With r²SCAN+rVV10, we obtain for BaLa₄Se₆ (#63) a worst-axis ρ_0λ of 643 ×10⁻¹⁶ Ω m².
Calculations on Zr6NiTe2 (P-62m) with r²SCAN yield a worst-axis ρ_0λ of 173 ×10⁻¹⁶ Ω m².
Calculations on ordered Mo₂Sn₀.₅Ge₀.₅C (#187) with r²SCAN yield a worst-axis ρ_0λ of 20.2 ×10⁻¹⁶ Ω m².
With r²SCAN, we obtain for Ag₂Sb (#12) a worst-axis ρ_0λ of 22.6 ×10⁻¹⁶ Ω m².
With r²SCAN, we obtain for LiYbS₂ (#166) a worst-axis ρ_0λ of 250 ×10⁻¹⁶ Ω m².
With r²SCAN, we obtain for BaLa(BO₃)₂ (#148) a worst-axis ρ_0λ of 95.0 ×10⁻¹⁶ Ω m² and a charge-current spin polarization P_j of -100 %.
With r²SCAN, we obtain for Y3RhPd2InSn2 (Amm2) a worst-axis ρ_0λ of 36.6 ×10⁻¹⁶ Ω m².
Calculations on Ca₇MgZn₂ (#139) with r²SCAN yield a worst-axis ρ_0λ of 39.1 ×10⁻¹⁶ Ω m² and a charge-current spin polarization P_j of -47 %.